Calculated properties

| compound | symmetry | theory | result |
|---|---|---|---|
| Cl6SnZr | P-31c | r2SCAN+rVV10 | E_f -1.80 eV/atom |
| In4Pd3Pt | R3 | r2SCAN meta-GGA | bulk modulus B 132 GPa |
| YbCmO4 | R-3m | r2SCAN meta-GGA | calculated E_CBM − E_VBM in the gapped spin channel 3.40 eV |
| AuGa2Zn5 | Cm | r2SCAN meta-GGA | mean Bader basin volume V_Bader of Au 23.8 Å^3; mean Bader basin volume V_Bader of Zn 15.2 Å^3; mean Bader basin volume V_Bader of Ga 17.0 Å^3 |
| Co4GaHf | F-43m | r2SCAN meta-GGA | D(EF) 1.44 per eV per atom |
| Au3La3Ni | Imm2 | r2SCAN meta-GGA | bulk resistivity times mean free path along the axis where the product is largest 21.1 ×10⁻¹⁶ Ω m² |
| Al6YZr2 | P6/mmm | r2SCAN meta-GGA | EFG tensor eigenvalue Vzz for Y -7.06 ×10²¹ V/m²; η of the EFG at Y 0.00; EFG tensor eigenvalue Vzz for Zr -7.76 ×10²¹ V/m²; η of the EFG at Zr 0.00; Zr quadrupolar coupling magnitude 33.0 MHz; highest zero-field quadrupole resonance frequency of the Zr nuclei 9.90 MHz |
| Mg7In4Sn | P-3m1 | r2SCAN meta-GGA | EFG tensor eigenvalue Vzz for Sn -20.0 ×10²¹ V/m²; η of the EFG at Sn 0.00 |